crystal  system  functional  binding energy of the lowest Q = 0 exciton [eV]  lowest bright exciton energy [eV]  refractive index at λ = 589 nm from the Bethe–Salpeter equation
wolframite indium orthoniobate  -2% isotropic strain within the (001) plane  HSE06+BSE  0.616  4.602  2.302